Calculated properties

* monoclinic (P21/c) ZrO2 with Si on 6.25% of the cation sites, with the dopants filling adjacent cation planes in turn, normal to the polar phase's b axis, stress-free, Zr30Si2O64 cell: r2SCAN+rVV10 (remark: the monoclinic phase is strongly distorted) mean Bader charge on Si atoms 3.29 e, mean Bader charge on Zr atoms 2.68 e, mean Bader charge on O atoms -1.36 e
* polar o-HfO2 with 6.25% of the cations replaced by Si, clamped to the polar phase's (111) plane at -1% biaxial strain, in its own lowest orientation, one quasi-random Hf30Si2O64 cell: r2SCAN+rVV10 mean Bader charge on Si atoms 3.31 e, mean Bader charge on Hf atoms 2.73 e, mean Bader charge on O atoms -1.38 e
* silicon-doped Hf0.5Zr0.5O2, antipolar orthorhombic phase (Pbca), dopant concentration 6.25% of cation sites, clamped to the polar phase's (111) plane at -2% biaxial strain, in its own lowest orientation, one quasi-random Hf15Zr15Si2O64 cell: r2SCAN+rVV10 mean Bader charge on Si atoms 3.28 e, mean Bader charge on Hf atoms 2.72 e, mean Bader charge on Zr atoms 2.69 e, mean Bader charge on O atoms -1.37 e